Computed values

CoPt2Ni5 (Cmmm) (on the lattice of CoFe2Ni5) was studied in GGA-PBEsol, where its density of states within about 0.2 eV of the Fermi level equals 1.286 states/eV per atom, its spin polarisation near the Fermi level equals -57.30 % and its largest spin moment on one atom equals 1.566 μB. CClN (Pmmn) (at 1.5 GPa) was studied in r²SCAN (remark: doubtful), where its hole mass (harmonic mean over directions) equals 3.759 m_e. Within SevenNet-l3i5 (machine-learned potential), Cs2InH5 (#123) is found to have a shear modulus (Hill average) of 9.78 GPa, a Young's modulus (Hill average) of 24.19 GPa, an elastic constant C11 of 27.09 GPa, an elastic constant C12 of 3.66 GPa, an elastic constant C13 of 9.75 GPa and an elastic constant C33 of 43.61 GPa. BaCu3O4 (#65) (uniaxial strain ∥ [001]: +2.25%) was studied in GGA-PBEsol (remark: doubtful), where its magnetic moment equals 0.05 μB/atom. Zn2In2S5 (#160) ((11-20) biaxial strain, ε = -0.75%) was studied in rev-vdW-DF2, where its energy relative to the unstrained cell equals 0.855 meV/atom and its mean in-plane stress, positive in tension equals -0.723 GPa. Ni6CoSi7 (#123) was studied in GGA-PBEsol, where its volume equals 10.9 Å³/atom. Fe3Mo (Pm-3n) was studied in GGA-PBEsol, where its formation energy equals 0.06 eV/atom. Within r2SCAN+SOC, In2SnGeGa2S6 (#38) is found to have a density of states within about 0.4 eV of the Fermi level of 0.334 states/eV per atom. Within HSE, In2Hf3N4 (P-3m1) is found to have a density of states within about 0.2 eV of the Fermi level of 0.151 states/eV per atom. Within r²SCAN, Sc2CoAl4Ge2 (#139) ((100) biaxial strain, ε = -2.4%) is found to have a density of states within about 0.2 eV of the Fermi level of 0.244 states/eV per atom, an energy relative to the unstrained cell of 15.80 meV/atom and a mean in-plane stress, positive in tension of -6.584 GPa. Within revTPSS, Co4In3Sn2Sb (#156) (remark: doubtful: it includes the strain energy of another functional's geometry) is found to have a formation energy of 0.06 eV/atom. Pt2Cu3Ga2 (#160) (in the Pt2Cu3Al2 lattice) was studied in r²SCAN, where its density of states within about 0.2 eV of the Fermi level equals 0.374 states/eV per atom. C4F6 (#166) ((0001) biaxial strain, ε = +2%) was studied in rVV10 (remark: without LO-TO splitting), where its highest zone-center phonon equals 2316 cm-1. Within r2SCAN+SOC, Y2Mn2Ga2B (#12) is found to have a density of states within about 0.2 eV of the Fermi level of 0.577 states/eV per atom. Ta3Ru3GeSi2 (#189) was studied in HSE (remark: doubtful: it includes the strain energy of another functional's geometry), where its formation energy equals -0.69 eV/atom. Ti5NbC2 (#6) was studied in rMS-RPBEl (remark: doubtful: it includes the strain energy of another functional's geometry), where its formation energy equals -0.43 eV/atom.